Calculated properties

r2SCAN+rVV10//rev-vdW-DF2 gives the reaction SiN(C(CH3)(NCH3))(CH3)* → Me-amd* + Si* on Ni/Si-terminated NiSi(010) (axes b < a < c) (Me-amd: N,N'-dimethylacetamidinate) (remark: the same calculation in rev-vdW-DF2 missed its lab check) an activation barrier from the adsorbed reactant of 0.43 eV.

r2SCAN+rVV10//rev-vdW-DF2 gives SiH3N(CH3)2* → SiH2N(CH3)2* + H* over Si-terminated tetragonal MoSi2(112) in the presence of 1.8 C6H6 per nm² (1.65 nm² cell) (remark: the same calculation in rev-vdW-DF2 missed its lab check on clean surfaces' barriers; an adsorbed state may be short-lived; the barrier may be too high, as the path starts above the reactants' lowest state) an activation barrier from the adsorbed reactant of 0.76 eV.

RPBE//rev-vdW-DF2 gives on Rh(100), the step SiH2OC(CH3)(CHC(CH3)(O))(a) → acac(a) + SiH2(a) (acac: acetylacetonate) (remark: the saddle is mainly another motion than the bond's breaking; a reactant or product has no intact minimum; further bonds break past the saddle) an activation barrier from the adsorbed reactant of 0.09 eV.

optB88-vdW//rev-vdW-DF2 gives the reaction Ir(hfac)(CO)2* → Ir(CF3C(O)CC(CF3)O)(CO)2* + H* on Ir(211) precovered with 5.5 H per nm² (1.82 nm² cell, hfac: hexafluoroacetylacetonate) (remark: the same calculation in rev-vdW-DF2 missed its lab check on clean surfaces' barriers) an activation barrier from the adsorbed reactant of 1.39 eV, an energy of the transition state relative to the gas-phase reactant of -1.40 eV and an energy of the transition state less that on the clean surface, both relative to the gas of 1.08 eV.

rev-vdW-DF2 predicts that the reaction Al(CH3)I2* → AlI2* + CH3* on Al/Cu-terminated η2-CuAl(001) (axes b < c < a) (remark: this method missed its lab check) has an activation barrier from the adsorbed reactant of 0.61 eV and an energy of the transition state relative to the gas-phase reactant of -1.67 eV.

rev-vdW-DF2 gives the reaction CH3CH(CH3)NH* → CH3CH(CH3)N* + H* on Al/Cu-terminated θ-CuAl2(101) (remark: this method missed its lab check) an activation barrier from the adsorbed reactant of 1.37 eV.

RPBE//rev-vdW-DF2 predicts that the reaction Si2H6* → SiH3SiH2* + H* on Si-terminated PtSi(011) (axes b < a < c) precovered with 3.8 CH2CHCH2 per nm² (1.58 nm² cell) (remark: the saddle has no imaginary mode on a rigid slab; the barrier may be too low, as DFT didn't follow the whole path; the reactant is unbound in this method, so this means little) has an activation barrier from the adsorbed reactant of 1.13 eV.

r2SCAN+rVV10//rev-vdW-DF2 gives the formation of Al(CH3)2* and Cl* from Al(CH3)2Cl* on the Al/Sc-terminated Al3Sc(111) slab with CH3 preadsorbed at a surface density of 8.6 nm⁻² (1.16 nm² cell) (remark: the same calculation in rev-vdW-DF2 missed its lab check on clean surfaces' barriers) an activation barrier from the adsorbed reactant of 1.35 eV and an energy of the transition state relative to the gas-phase reactant of 0.67 eV.

rev-vdW-DF2 predicts that the elementary step AlF3* → AlF2* + F* on the Al termination of Al3Ta(110) at 8.6 nm⁻² C precoverage (1.4 nm² cell) (remark: this method missed its lab check on clean surfaces' barriers; the surface itself rearranges; the layer rearranges into a lower form than its reference; the layer has a lower arrangement that the search missed; counts from the reactant's rearranged layer; the top may be too high, as its layer is in a higher form than the reactant's; may include a further rebuilding of the surface) has an activation barrier from the adsorbed reactant of 0.52 eV.

RPBE//rev-vdW-DF2 predicts that the reaction SiH2Cl2* → SiH2Cl* + Cl* on Si-terminated IrSi(011) (axes b < a < c) precovered with 8.9 Cl per nm² (1.57 nm² cell) (remark: the layer rearranges into a higher form than its reference, and a lower one may exist; the reactant is unbound in this method, so this means little) has an activation barrier from the adsorbed reactant of 2.01 eV.

r2SCAN+rVV10//rev-vdW-DF2 predicts that the reaction AlHCl2* → AlCl2* + H* on Al-terminated NiAl(100) (remark: the same calculation in rev-vdW-DF2 missed its lab check) has an activation barrier from the adsorbed reactant of 0.45 eV and an energy of the transition state relative to the gas-phase reactant of -2.32 eV.

optB88-vdW//rev-vdW-DF2 gives cleavage of hydrogen from surface-bound CNH, with CN and H both staying adsorbed, on Ni2Al3(10-11) terminated by aluminum (remark: the same calculation in rev-vdW-DF2 missed its lab check) an activation barrier from the adsorbed reactant of 1.48 eV.